Simulation summary

Q: What does PBEsol give for monoclinic Br₂ClHRb₄ (P2/m, #10)?
A: The wavenumber of the lowest-lying optical phonon at the Brillouin zone centre (negative if imaginary) is 34.86 cm^-1, the mean electronic dielectric constant ε∞ is 2.615 and the direction-averaged n(0) is 1.617.